Simulation summary

compound & space group & system & functional & remark & result & experiment \\
\hline
ordered SrAs$_{0.25}$P$_{2.75}$ & P1 & - & DFT-PBEsol & - & E$_{f}$ -0.63 eV per atom & - \\
Y$_{2}$OS$_{2}$ & Cmc2$_{1}$ & - & DFT-r2SCAN & doubtful: it includes the strain energy of another functional's geometry & E$_{f}$ -2.95 eV per atom & - \\
pyrite-type ruthenium disulfide & - & - & DFT-HSE06 & - & theoretical band gap 1.77 eV & band gap 1.4 eV (laurite, approximate value) \\
Al$_{2}$ZrO$_{5}$ & Cmcm & -0.5% biaxial strain parallel to (001) & sX-LDA & - & theoretical min. direct gap 6.488 eV & - \\
Ta2NbAu6 & R-3m & - & DFT-PBEsol & - & bulk modulus B$_{0}$ 214 GPa & - \\
Be5Se2Te3 & I-4m2 & at 12 GPa & PET-OMat-S (machine-learned potential) & - & V/N 17.7 Å3/atom & - \\
CsLi$_{2}$VO$_{4}$ & I$\bar{4}$2m & - & HSE12+SOC & - & theoretical band gap 5.30 eV & - \\
ordered Cd$_{1.5}$Zn$_{1.5}$OTe$_{2}$ & Cm & - & MACE-MPA-0 (machine-learned potential) & without LO-TO splitting & maximum zone-center phonon frequency (no LO-TO splitting) 376 cm-1 & - \\
Mg$_{2}$In$_{2}$Se$_{5}$ & P$\bar{3}$m1 & - & DFT (LDA) & - & theoretical band gap 0.44 eV & - \\
ordered Pt$_{2}$Ge$_{0.5}$Si$_{0.5}$ & P4/mmm & - & DFT-PBEsol & - & in-plane ρλ product 18.07 10⁻¹⁶ Ω m²; ρ × λ parallel to the c axis 6.625 10⁻¹⁶ Ω m²; Poisson's ratio (Voigt–Reuss–Hill average) 0.362; longitudinal sound velocity v$_{l}$ (polycrystalline) 4.412 km/s; transverse acoustic velocity v$_{T}$ in polycrystalline form 2.051 km/s; elastic-constant Debye temperature T$_{D}$ 273.5 K & - \\
TiCr$_{3}$ & Immm & - & DFT-HSE06 & - & density of states within about 0.2 eV of the Fermi energy 0.466 states/eV per atom; mean carrier speed at the Fermi energy 4.883 10⁵ m/s & - \\
ordered Sn$_{0.5}$Ge$_{0.5}$ & Pmna & uniaxially strained by +2% along [010] & BLYP & - & theoretical band gap 0.00 eV & - \\
HgZn4SeTe4 & Cm & - & DFT-PBEsol & without LO-TO splitting & maximum zone-center phonon frequency (no LO-TO splitting) 208 cm-1 & - \\
Mg$_{3}$CuAl$_{3}$Si$_{2}$ & P$\bar{6}$2m & - & DFT-r2SCAN & - & density of states within about 0.2 eV of the Fermi energy 0.275 states/eV per atom & - \\
K2HfRuO6 & Fm-3m, no. 225 & - & PBEsol+DMFT & - & max. long-lived d moment (PM state) 1.138 μ_B; max. instantaneous d moment 1.990 μ_B; m*/m$_{band}$ 1.989 & - \\
Ti$_{3}$GeO$_{8}$ & C222 & - & optB88-vdW & - & V/N 11.6 Å3/atom & - \\
In$_{2}$Te & C2/m & -4.5% biaxial strain parallel to (001) & DFT-HSE06 & - & V/N 31.2 Å3/atom & - \\
Fr2CsCuF6 & Fm-3m & - & DFT-r2SCAN & - & V/N 20.9 Å3/atom & - \\
MgInGa$_{4}$Se$_{8}$ & F$\bar{4}$3m & - & WC & - & density of states within about 0.4 eV of the Fermi energy 0.195 states/eV per atom & - \\
ordered Mg$_{0.8}$Zn$_{0.2}$O & R$\bar{3}$m & - & MS0 & - & theoretical min. direct gap 4.044 eV & - \\
GaAl3PAs3 & Cm & -1% biaxial strain in the (010) plane & r2SCAN0 & - & theoretical min. direct gap 3.337 eV & - \\
rhombohedral Sb & R-3m & -1.5% biaxial strain in the (10-10) plane & HSE12s & - & density of states within about 0.2 eV of the Fermi energy 0.055 states/eV per atom; energy relative to the unstrained structure 2.766 meV atom⁻¹; direction-averaged in-plane stress σ$_{ip}$ (positive for tension) -0.894 GPa & - \\
SrBaMgPAs & Cmc2$_{1}$ & - & DFT-PBEsol & - & bulk modulus B$_{0}$ 40 GPa & - \\
Cs$_{2}$KInBr$_{4}$ & P2/m & at a pressure of 6 GPa & DFT (LDA) & - & theoretical min. direct gap 2.493 eV & - \\
Cs2PdF6 & P-3m1 & - & DFT-PBEsol & without LO-TO splitting & maximum zone-center phonon frequency (no LO-TO splitting) 570 cm-1 & - \\
ordered AuGaS$_{0.5}$Se$_{1.5}$ & C2 & - & DFT-HSE06 & - & V/N 23.9 Å3/atom & - \\
ordered Ta$_{1.75}$Nb$_{0.25}$Mo & I4/mmm & - & DFT-PBEsol & - & E$_{f}$ -0.12 eV per atom & - \\
Ga$_{3}$AlNAs$_{3}$ & Pm & -0.5% biaxial strain parallel to (001) & optB86b-vdW & - & energy relative to the unstrained structure 0.571 meV atom⁻¹; direction-averaged in-plane stress σ$_{ip}$ (positive for tension) -0.858 GPa & - \\
GeSe2 & P41212 & - & DFT-HSE06 & - & theoretical band gap 2.02 eV & GeSe2 (amorphous): optical gap 2.2 eV (optical absorption) \\
ordered In$_{0.25}$Ga$_{0.75}$Sb$_{0.75}$As$_{0.25}$ & Pm & - & DFT-r2SCAN & - & Sb–neighbour distance averaged over the 4 closest atoms 2.684 Å; As–neighbour distance averaged over the 4 closest atoms 2.560 Å & - \\
SrCaI4 & P2/m & +2% biaxial strain in the (100) plane & HSE06+BSE & - & refractive index at 589 nm including excitonic effects 2.110 & - \\
ordered AgAlSe$_{0.5}$S$_{1.5}$ & C2 & - & rMS-RPBEl & - & CBM effective mass 0.22 m_0 & - \\